Simulation summary

Q: What does MACE-MPA-0 (machine-learned potential) give for V2Mn3CoSn2 (R3m, no. 160)?
A: The enthalpy of formation is -0.05 eV per atom.

Q: What does r²SCAN give for Fe4PtCo3 (C2/m) (remark: doubtful: it includes the strain energy of another functional's geometry)?
A: The enthalpy of formation is -0.05 eV per atom.